Computed values

* trigonal RaZn₂P₂ (P3̄m1, trigonal): r²SCAN max(⟨me*⟩, ⟨mh*⟩) 0.45 m₀
* orthorhombic CsSrPSeS₃ (Pnma, orthorhombic): r²SCAN+rVV10 modulus of rigidity (G) 8.9 GPa, Young modulus 23.3 GPa
* monoclinic AgSbP₂S₆ (P2₁, monoclinic): HSE06 calculated band gap Eg 2.53 eV
* tetragonal BeIn₂Se₄ (I4̄2m, tetragonal): r²SCAN ΔEf -0.77 eV atom⁻¹
* orthorhombic NaPdSb (Cmcm, orthorhombic): GGA-PBEsol intrinsic resistivity at 300 K 149.9 uOhm cm
* Ba2ZrS4 (I4/mmm): an independent-particle absorption spectrum (r²SCAN+rVV10, shifted to HSE06's gap) 589 nm birefringence 0.024, index of refraction n for 589 nm light 2.79, calculated optical absorption edge minus bandgap 0.31 eV
* rhombohedral Pd₃PtAl₃Si (R3, rhombohedral): r²SCAN ΔEf -0.87 eV atom⁻¹
* monoclinic ZnSe₆ (C2, monoclinic): r²SCAN+rVV10 hot-electron energy loss rate due to polar optical phonons 0.246 eV/ps, hot-electron polar optical phonon emission time 43.8 fs, hot-electron effective mass 0.398 m₀, power loss per hot hole to polar phonons 0.381 eV/ps, inverse POP emission rate of hot holes 28.7 fs, hot-carrier effective mass (holes) 0.732 m₀
* hexagonal Li₂PdPt (P6̄m2, hexagonal): r²SCAN visible light transmittance of a film 10 nm thick 50 %
* cubic antimony selenide bromide (SbSeBr) (F4̄3m, cubic): r²SCAN+rVV10 electron density-of-states effective mass 0.99 m₀, effective electron mass mn* in the direction of lowest mass 0.38 m₀, heaviest principal electron mass 0.38 m₀, CB to CB+1 separation ΔE at the CBM k-point 1.05 eV, hole DOS mass 9.021 m₀, minimum eigenvalue of the hole effective-mass tensor 3.256 m₀
* orthorhombic Cs₂TeS₂ (Cmc2₁, orthorhombic): r²SCAN+rVV10 energy gain from the polar distortion 80.2 meV per atom, ferroelectric switching barrier 80.2 meV per atom
* rhombohedral Na₄Te₃ (R3̄m, rhombohedral): r²SCAN+rVV10 average volume per atom 32.0 Å3/atom
* tetragonal K₂Hf₂CBi₂ (I4/mmm, tetragonal): LDA ΔEf -0.41 eV atom⁻¹
* InGaSe2 (Pmn21): r²SCAN+rVV10 ΔEf -0.60 eV atom⁻¹
* triclinic (H₃O)LiSO₄ (P1, triclinic): r²SCAN D_calc 1.96 g cm⁻³, E_hull (compound itself excluded from the hull) 16 meV per atom, E_coh 4.02 eV atom⁻¹
* trigonal ZrAl₄C₄ (P3̄m1, trigonal): r²SCAN net magnetization 0.00 Bohr magnetons per atom